Q: What does PBEsol on HSE06 geometries give for a nickel interstitial defect neighboring aluminum on a lattice site in diamond cubic Si (Fd3̄m) (charge 0, spin 1/2, about Cs symmetry, nucleus: Ni with 5 Si at 2.31 to 2.38 Å and 1 Al at 2.36 Å, part of the defect and with the most spin)?
A: The net unpaired spin inside the atomic Voronoi polyhedron is 0.159 electrons.